We ran r²SCAN molecular dynamics on one impact of a neutral 25 eV Kr atom on bare Si(100), with buckled dimers (p(2×2)) (incident along the normal, on a line that passes 1.79 Å from Si at the top and 0.84 Å from Si 1.4 Å below the top, slab at 0 K, depths below the host's highest atom, negative above it) (remark: one trajectory, not a mean) and found that its ΔE_pot at 461.9 fs is 8.17 eV. We ran r²SCAN molecular dynamics on one impact of a neutral 25 eV Ar atom on single layer of WS2 (perpendicular incidence, nominal impact point 0.1 Å from the midpoint of the top layer's widest interatomic gap, incidence axis 1.73 and 1.87 Å from S atoms in that layer, Ts = 0 K, depth zero at the host's topmost atom and increasing into the bulk) (remark: one trajectory, not a mean) and found that its ΔE_pot at 80.7 fs is 20.19 eV, its ΔE_pot at 164.4 fs is 16.90 eV, its ΔE_pot at 195.8 fs is 7.88 eV, its ΔE_pot at 204.8 fs is 7.19 eV, its ΔE_pot at 222.1 fs is 5.16 eV and its ΔE_pot at 265.1 fs is 6.70 eV. We ran r²SCAN molecular dynamics on the recoil ejection of CuN from the surface of initially bare Cu(111), then modified (added N: 4.6 per nm²) (kick along the outward normal to the group CuN as a whole with ligands that it shared with its neighbours, which has 8 Cu-Cu, 1 Cu-N and 3 N-Cu bonds to the surface and whose Cu lies 0.27 Å below the highest atom, 0.66 nm² cell at 0 K, one trajectory after a recoil of 8.228 eV) and found that its ΔE_pot at 12.98 fs is 0.88 eV, its ΔE_pot at 25.29 fs is 2.04 eV, its ΔE_pot at 40.85 fs is 2.91 eV, its ΔE_pot at 61.94 fs is 4.43 eV, its ΔE_pot at 87.2 fs is 5.86 eV and its ΔE_pot at 118.08 fs is 6.15 eV. We ran r²SCAN molecular dynamics on the recoil ejection of NH3 from the surface of reconstructed amorphous Si3N4 with NH2 and NH, plus 3.4 HCl per nm² (NH3 launched as a whole with 4.206 eV along the outward normal, its N having 1 bond to surface Si and lying 2.00 Å below the outermost atom, 1.16 nm² surface cell, T = 0 K, single trajectory) (remark: may be off, as the trajectory didn't conserve energy well; a learned potential made the glass) and found that its ΔE_pot at 125.02 fs is 3.15 eV. When one impact of a neutral 50 eV Ar atom on free sheet of graphene (incident along the normal, on a line that passes 1.10 Å from C at the top and 1.11 Å from C at the top, slab at 0 K, depths below the host's highest atom, negative above it) is calculated with r²SCAN molecular dynamics (remark: one trajectory, not a mean), the ΔE_pot at 0.8 fs is -0.02 eV, the ΔE_pot at 5 fs is 0.38 eV, the ΔE_pot at 9.2 fs is 3.37 eV, the ΔE_pot at 13.5 fs is 13.49 eV, the ΔE_pot at 16.3 fs is 20.89 eV and the ΔE_pot at 19.4 fs is 25.82 eV. When the recoil ejection of Mo from the surface of Cl-substituted monolayer MoS2 (2.9 Cl per nm² on S sites) (Mo launched straight out along the surface normal, E_recoil = 12.14 eV, 4×Mo-S + 2×Mo-Cl bonds, 1.90 Å under the highest atom, A = 1.40 nm², T = 0 K, one run) is calculated with r²SCAN molecular dynamics, the ΔE_pot at 10.57 fs is 2.35 eV, the ΔE_pot at 24.7 fs is 5.30 eV, the ΔE_pot at 45.03 fs is 6.11 eV, the ΔE_pot at 69.27 fs is 7.48 eV, the ΔE_pot at 94.61 fs is 7.49 eV and the ΔE_pot at 115.48 fs is 7.06 eV. When the recoil ejection of HfCl2 from the surface of reconstructed bare monoclinic HfO2(001) with O then replaced by 2 Cl at 5.7 per nm² (3.963 eV kick of the HfCl2 group as a whole away from the surface along its normal, attached through 1 Hf-O and 2 Hf-Cl bonds, Hf 1.98 Å below the topmost atom, 1.06 nm² cell at 0 K, one trajectory) is calculated with r²SCAN molecular dynamics (remark: may be off, as the trajectory didn't conserve energy well), the ΔE_pot at 32.04 fs is 1.05 eV, the ΔE_pot at 77.04 fs is 1.97 eV, the ΔE_pot at 155.04 fs is 2.79 eV, the ΔE_pot at 248.04 fs is 2.82 eV, the ΔE_pot at 353.03 fs is 2.89 eV and the ΔE_pot at 485.03 fs is 3.14 eV. When one impact of a neutral 50 eV Ar atom on α-quartz SiO2(0001) with 9.7 geminal silanols per nm² after substituting Cl for 9.7 OH per nm² (target at 0 K, bombarded at normal incidence, line of incidence 1.93 Å from Cl (0.7 Å above the surface) and 0.54 Å from O (1.4 Å deep), depth zero at the highest host atom, negative on the vacuum side) is calculated with r²SCAN molecular dynamics (remark: one trajectory, not a mean), the ΔE_pot at 0.8 fs is -0.02 eV, the ΔE_pot at 5 fs is 0.03 eV, the ΔE_pot at 9.2 fs is 0.43 eV, the ΔE_pot at 13.4 fs is 1.83 eV, the ΔE_pot at 17.6 fs is 4.08 eV and the ΔE_pot at 22 fs is 6.15 eV. When the recoil ejection of O from the surface of MgO(100) surface without adsorbates (PKA: outermost O, 5 O-Mg bonds to the surface, recoil energy 13.41 eV at polar angle 50° from the outward normal, random unblocked azimuth, 1.41 nm² cell, 0 K, single MD trajectory) is calculated with r²SCAN molecular dynamics, the ΔE_pot at 6.56 fs is 2.38 eV, the ΔE_pot at 13.24 fs is 4.69 eV, the ΔE_pot at 19.88 fs is 5.80 eV, the ΔE_pot at 26.22 fs is 6.99 eV, the ΔE_pot at 34.51 fs is 8.38 eV and the ΔE_pot at 43.84 fs is 8.97 eV. We ran r²SCAN molecular dynamics on the recoil ejection of GeF from the surface of p(2×2)-reconstructed Ge(100) slab (initially adsorbate-free, tilted dimers) with F added at a surface density of 4.7 nm⁻² (single trajectory, recoil energy 6.046 eV, whole GeF group kicked along the outward surface normal, 3 Ge–Ge bonds to the surface, group's Ge atom 1.64 Å below the topmost atom, 1.28 nm² cell, 0 K) and found that its ΔE_pot at 15.45 fs is 0.79 eV, its ΔE_pot at 32.18 fs is 2.25 eV, its ΔE_pot at 51.3 fs is 3.11 eV, its ΔE_pot at 74.18 fs is 3.28 eV, its ΔE_pot at 100.33 fs is 3.41 eV and its ΔE_pot at 129.75 fs is 3.90 eV. When the recoil ejection of O from the surface of p(2×1)-O/W(110) with O at 0.5 ML in 3-fold hollow sites (PKA: outermost O, 3 O-W bonds to the surface, recoil energy 9.075 eV at polar angle 50° from the outward normal, random unblocked azimuth, 1.13 nm² cell, 0 K, single MD trajectory) is calculated with r²SCAN molecular dynamics, the ΔE_pot at 8.17 fs is 2.66 eV, the ΔE_pot at 20.85 fs is 6.03 eV, the ΔE_pot at 38.23 fs is 7.42 eV, the ΔE_pot at 60.04 fs is 7.83 eV, the ΔE_pot at 77.02 fs is 7.58 eV and the ΔE_pot at 97.14 fs is 8.01 eV. We ran r²SCAN molecular dynamics on the recoil ejection of N from the surface of bare β-Mo2N(001) (8.748 eV primary knock-on atom N in the topmost position, 5 N–Mo bonds to the slab, directed along the normal toward vacuum, 1.44 nm² cell, 0 K, one simulation) and found that its ΔE_pot at 5 fs is 1.02 eV, its ΔE_pot at 10.57 fs is 3.18 eV, its ΔE_pot at 16.21 fs is 5.24 eV, its ΔE_pot at 25.56 fs is 7.00 eV, its ΔE_pot at 39.62 fs is 7.83 eV and its ΔE_pot at 56.46 fs is 8.09 eV. When the recoil ejection of O from the surface of rearranged form of fluorinated β-Ga2O3(010), with terminal F and bridging F (O atom 3.01 Å below the topmost atom, with 4 O-Ga bonds to the surface, 11.9 eV recoil along the outward surface normal, 1.37 nm² cell, 0 K, single trajectory) is calculated with r²SCAN molecular dynamics, the ΔE_pot at 62.15 fs is 8.82 eV, the ΔE_pot at 74.59 fs is 8.96 eV and the ΔE_pot at 89.99 fs is 9.55 eV. We ran r²SCAN molecular dynamics on one impact of a neutral 50 eV Ar atom on p(2×1)-O/Mo(110) with O at 0.5 ML in 3-fold hollow sites (incidence angle 0° from the normal, aiming point displaced 0.1 Å from the centre of the widest gap between the outermost atoms, closest approach of the incident line 1.57 Å to Mo 0.1 Å down and 1.60 Å to Mo 0.1 Å down from the top, substrate temperature 0 K, depths taken below the uppermost host atom, with negative values above it) (remark: one trajectory, not a mean) and found that its ΔE_pot at 132 fs is 32.75 eV, its ΔE_pot at 173.6 fs is 24.75 eV and its ΔE_pot at 383.6 fs is 18.34 eV. When one impact of a neutral 15 eV Ar atom on bare TiN(100) (incident along the normal, on a line that passes 1.08 Å from N at the top and 1.12 Å from Ti 0.2 Å below the top, slab at 0 K, depths below the host's highest atom, negative above it) is calculated with r²SCAN molecular dynamics (remark: one trajectory, not a mean), the ΔE_pot at 1.3 fs is -0.03 eV, the ΔE_pot at 8.9 fs is -0.03 eV, the ΔE_pot at 16.6 fs is 0.16 eV, the ΔE_pot at 24.4 fs is 1.55 eV, the ΔE_pot at 33.3 fs is 6.82 eV and the ΔE_pot at 38 fs is 9.33 eV. When the recoil ejection of Ge from the surface of Si0.5Ge0.5(100)-(2×1), with one H on each dimer atom (kick along the outward normal to the Ge atom, which has 3 Ge-Ge and 1 Ge-Si bonds to the surface and lies 2.66 Å below the highest atom, 1.22 nm² cell at 0 K, one trajectory after a recoil of 11.21 eV) is calculated with r²SCAN molecular dynamics, the ΔE_pot at 9.7 fs is 1.21 eV, the ΔE_pot at 20.75 fs is 2.80 eV, the ΔE_pot at 32.67 fs is 3.42 eV, the ΔE_pot at 43.49 fs is 3.91 eV, the ΔE_pot at 56.69 fs is 4.66 eV and the ΔE_pot at 72.09 fs is 5.55 eV.